Σ5 (210)[001] symmetric tilt grain boundary in fcc Cu, 30-site bicrystal, 3.6 Å wide at its narrowest, GBs every 12 Å, 520 eV basis cutoff, strained along the GB normal at 0 K with lateral lattice constants fixed, ε = 0 at the pristine bicrystal length, positive = tensile; DFT-r2SCAN; normal stress (at 18% strain): 19.5 GPa
interstitially O-doped Σ9 (114)[1-10] symmetric tilt GB of bcc W, 0.21 nm² of GB area per O atom, stretched perpendicular to the GB plane at 0 K, in-plane lattice parameters fixed, bicrystal of 34 sites, 4.5 Å minimum width, GBs 13 Å apart, strain measured from the undoped bicrystal length, tension taken as positive; RPBE; normal stress (at 0% strain): -6.7 GPa; normal stress (at 3% strain): 5.8 GPa; normal stress (at 6% strain): 15.6 GPa; normal stress (at 9% strain): 20.0 GPa; normal stress (at 12% strain): 23.1 GPa; normal stress (at 13.5% strain): 24.2 GPa
interstitial B at the Σ9 (114)[1-10] symmetric tilt grain boundary in bcc Mo, one B atom per 0.21 nm² of boundary, pulled along its normal at 0 K with the lateral lattice held, 36-site bicrystal 4.5 Å across at its narrowest with boundaries 14 Å apart, strain counted from the clean bicrystal's length, tension positive; DFT-r2SCAN (remark: not fully relaxed); normal stress (at 22.5% strain): 26.2 GPa; normal stress (at 24% strain): 27.5 GPa
fcc Al bicrystal with substitutional Ga at its Σ5 (210)[001] symmetric tilt boundary, 0.18 nm² of GB area per Ga atom, stretched perpendicular to the GB plane at 0 K, in-plane lattice parameters fixed, bicrystal of 32 sites, 4.0 Å minimum width, GBs 15 Å apart, strain measured from the undoped bicrystal length, tension taken as positive; DFT-r2SCAN; normal stress (at 0% strain): 0.3 GPa; normal stress (at 3% strain): 3.6 GPa; normal stress (at 6% strain): 6.2 GPa; normal stress (at 9% strain): 8.0 GPa; normal stress (at 9.75% strain): 8.3 GPa; normal stress (at 10.5% strain): 5.7 GPa